First-principles data

1. CdZn2S3 [Imm2], neutral Zn-on-Cd antisite, 30-atom cell, from the pure elements: PET-OMat-S (machine-learned potential) formation enthalpy -0.30 eV
2. orthorhombic RhSi$_{2}$ [Cmce], neutral v$_{Rh}$ defect, 48-atom cell, Si-rich growth conditions: HSE06 (remark: doubtful: it includes the strain energy of another functional's geometry) formation enthalpy 1.60 eV
3. monoclinic GaAl$_{3}$N$_{4}$ [Cc], neutral v$_{N}$ defect (site 4 of 4), 32-site supercell, all Δμ = 0 relative to the elemental phases: PBEsol formation enthalpy 4.88 eV
4. monoclinic Ge$_{7}$Si$_{9}$ [Cm], neutral v$_{Si}$ defect (site 3 of 9), 48-atom cell, Si-rich growth conditions: PBEsol (remark: doubtful) formation enthalpy 2.86 eV
5. monoclinic Sn$_{5}$Ge$_{4}$Si$_{7}$ [Pm], neutral v$_{Ge}$ defect (site 3 of 4), 32-site supercell, all Δμ = 0 relative to the elemental phases: MS1 (remark: doubtful: it includes the strain energy of another functional's geometry) formation enthalpy 0.67 eV
6. CaNi2SiAs [I4mm], neutral Ni vacancy, 25-atom cell, from the pure elements: LDA (remark: doubtful: it includes the strain energy of another functional's geometry) formation enthalpy 1.28 eV
7. Sc4PSe2S [P2/m], neutral Sc vacancy (next to 2 P, 1 S and 3 Se), 32-atom cell, from the pure elements: HSE06 (remark: doubtful: it includes the strain energy of another functional's geometry) formation enthalpy 1.83 eV
8. trigonal Mg$_{6}$RhAg$_{2}$ [P-3m1], neutral Ag$_{Mg}$ defect (next to 4 Ag, 7 Mg and 3 Rh), 36-site supercell, all Δμ = 0 relative to the elemental phases: HSE06 (remark: doubtful: it includes the strain energy of another functional's geometry) formation enthalpy 0.73 eV